Computed values

Formula & System & Theory & Remark & Result \\
\hline
gas-phase reaction GaMe2(NEt2) → GaHMe2 + EtN=CHMe & - & ωB97M-V//PBE0-D3(BJ) & not checked against measurements & ΔrH(298 K) 119.8 kJ/mol; reaction Gibbs energy, Δ_rG, at T = 298 K and p = 1 bar 65 kJ/mol; reaction Gibbs energy, Δ_rG, at T = 500 K and p = 1 bar 26 kJ/mol; reaction Gibbs energy, Δ_rG, at T = 700 K and p = 1 bar -13 kJ/mol \\
the reaction WO(OH)* + H* → WO* + H2O* on W(110) & - & optB88-vdW//rev-vdW-DF2 & this method puts whole depositions too far uphill & energy of reaction with all species adsorbed separately 2.09 eV \\
reaction Rh(C2H4)2(acac)* + O* → Rh(C2H4)2* + CH3C(O)2CHC(CH3)O* on Rh(111) & acac: acetylacetonate & harmonic transition-state theory on RPBE//rev-vdW-DF2 & only an estimate, as no saddle converged & log10 of the forward reaction rate per site in s⁻¹ at unit coverages and 200 °C 0.6; log10 of the forward reaction rate per site in s⁻¹ at unit coverages and 300 °C 3.0; log10 of the forward reaction rate per site in s⁻¹ at unit coverages and 400 °C 4.7; log10 of the reverse rate coefficient in s⁻¹ per surface site at 300 °C, for unit coverages of the reacting species 5.5 \\
hafnon (HfSiO4) & H_i–V_O complex, charge 0, spin 1/2, about Cs symmetry, nucleus: Si with 1 H at 1.47 Å and 3 O at 1.62 Å, 3.18 Å from the atom with the most spin & DFT-HSE06 & this charge is never the stable one; the isotropic part lacks core polarization & ²⁹Si Fermi contact term -329 MHz; silicon-29 dipolar hyperfine coupling constant (A∥ − A_iso)/2 -10.1 MHz \\